DFT results

Calculations on Ca2Au3In4Si2 (Cmmm) with DFT-r2SCAN yield a states at the Fermi level per eV per atom of its element (Ca 3d) of 0.31, a states at the Fermi level per eV per atom of its element (Au 5d) of 0.068, a states at the Fermi level per eV per atom of its element (In 5s) of 0.060, a states at the Fermi level per eV per atom of its element (In 5p) of 0.37 and a states at the Fermi level per eV per atom of its element (Si 3p) of 0.34.